Relaxed structures from a DFT study of Co on Zr's site in ZrO2 (P21/c)

They can include metastable forms, forms that only their symmetry keeps from distorting, and reference structures, such as a clean host or a free molecule. Many lattices were held, and may come from another functional. Learned potentials proposed many of the starting structures, and made any amorphous part.

A supercell with the defect (1 Co, 96 O and 47 Zr atoms, charge +2, net moment 3 μB), relaxed in HSE06:
144
Lattice="-4.2917 -10.4497 -5.2508 4.2917 -10.4497 5.2508 -11.1685 5.2249 5.2802" pbc="T T T"
Zr -3.387 -10.217 -3.726
O -4.944 -9.09 -2.742
O -4.485 -11.779 -2.497
O -4.469 -6.539 -2.486
O -2.628 -14.78 -1.844
O -7.759 -9.54 -1.816
O -2.601 -9.502 -1.847
O -2.879 -4.038 -1.778
Zr -6.051 -10.661 -1.496
Zr -6.094 -5.458 -1.492
Zr -3.828 -13.283 -1.105
Zr -8.982 -8.06 -1.078
Zr -3.811 -8.041 -1.099
O -2.11 -17.401 -0.793
O -7.255 -12.149 -0.764
O -2.114 -12.146 -0.804
O -12.426 -6.927 -0.762
O -7.275 -6.942 -0.769
O -2.146 -6.821 -0.755
O -5.256 -3.832 -0.285
O -0.221 -14.413 -0.163
O -0.223 -19.631 -0.131
O -5.381 -14.411 -0.117
O -10.544 -9.176 -0.101
O -5.359 -9.16 -0.108
O -0.219 -9.148 -0.141
O -0.25 -3.958 -0.129
O -10.534 -3.939 -0.1
O -4.916 -11.712 0.145
O -4.965 -6.451 0.14
O -10.09 -6.492 0.15
O -3.058 -13.956 0.776
O -8.199 -8.751 0.808
O -3.031 -8.721 0.788
O -13.36 -3.495 0.816
O -8.16 -3.549 0.788
O -3.096 -3.443 0.752
Zr -1.341 -18.075 1.1
Zr -6.494 -12.834 1.121
Zr -1.372 -12.821 1.062
Zr -11.654 -7.612 1.129
Zr -6.501 -7.625 1.125
Zr -1.33 -7.624 1.108
Zr -11.66 -2.383 1.127
Zr -6.489 -2.394 1.111
Zr -1.334 -2.374 1.119
Zr 0.897 -15.505 1.431
Zr -4.26 -15.451 1.533
Zr -9.398 -10.226 1.547
Zr -4.23 -10.218 1.546
Zr 0.966 -10.197 1.495
Zr -9.395 -5.008 1.541
Zr -4.233 -5.014 1.516
Zr 0.912 -4.998 1.525
Zr -4.217 0.228 1.567
O -2.51 -16.551 1.846
O -2.47 -11.32 1.842
O -2.532 -6.108 1.839
O -7.695 -11.36 1.879
O -7.702 -6.151 1.87
O -12.852 -6.107 1.861
O -7.69 -0.912 1.856
O -2.521 -0.896 1.87
O -0.877 -14.516 2.284
O -5.812 -14.33 2.516
O -0.632 -9.182 2.497
O -10.965 -9.108 2.515
O -5.796 -9.113 2.52
O -10.953 -3.874 2.516
O -5.8 -3.906 2.451
O -0.668 -3.876 2.496
O -5.805 1.344 2.526
O -0.219 -6.6 2.747
O -5.354 -17.012 2.765
O -10.517 -11.807 2.761
O -5.343 -11.788 2.773
O -10.523 -6.564 2.792
O -5.345 -6.57 2.759
O -10.525 -1.339 2.789
O -5.359 -1.345 2.756
O -0.259 -12.181 2.944
O -8.623 -14.763 3.425
O -3.49 -14.773 3.427
O -3.452 -9.563 3.429
O 1.672 -9.568 3.414
O -8.618 -4.327 3.426
O -3.457 -4.3 3.383
O -8.644 0.897 3.433
O -8.634 -9.538 3.45
Zr -6.922 -15.893 3.746
Zr -12.093 -10.681 3.725
Zr -1.744 -10.725 3.746
Zr -6.914 -5.461 3.741
Zr -1.772 -5.452 3.736
Zr -12.081 -5.426 3.75
Zr -6.921 -0.22 3.746
Zr -6.921 -10.67 3.751
Zr -11.994 -0.239 3.79
Zr -9.826 -13.298 4.16
Zr -4.68 -13.284 4.17
Zr -9.83 -8.052 4.169
Zr -4.659 -8.069 4.162
Zr 0.47 -8.074 4.163
Zr -9.805 -2.844 4.157
Zr -4.658 -2.831 4.152
Zr -9.824 2.395 4.168
Co 0.481 -13.089 4.463
O 2.08 -12.177 4.486
O -8.147 -12.129 4.522
O -2.97 -12.138 4.511
O -8.132 -6.934 4.509
O -2.962 -6.936 4.474
O -8.116 -1.711 4.485
O -1.077 -9.234 5.149
O -6.229 -3.95 5.119
O -6.238 -9.177 5.154
O -0.517 -11.768 5.397
O -10.945 -11.725 5.385
O -5.797 -11.723 5.41
O -10.956 -6.473 5.448
O -5.787 -6.498 5.391
O -0.627 -6.511 5.387
O -10.931 -1.267 5.392
O -5.779 -1.265 5.388
O -11.009 3.952 5.386
O -9.043 -3.527 6.049
O -3.901 -3.522 6.039
O -9.081 -8.75 6.123
O -3.902 -8.742 6.056
O 1.251 -8.73 6.055
O -9.085 1.726 6.067
Zr -7.346 -7.62 6.379
Zr -2.197 -7.619 6.373
Zr -7.326 -2.386 6.363
Zr -5.094 -10.223 6.788
Zr -5.098 -5.009 6.782
O -8.555 -6.136 7.128
O -3.398 -6.135 7.109
O -8.558 -0.907 7.098
O -8.58 -11.298 7.193
O -6.702 -9.123 7.789
O -6.683 -3.907 7.769
O -6.224 -6.58 8.021
Zr -7.802 -5.453 8.992
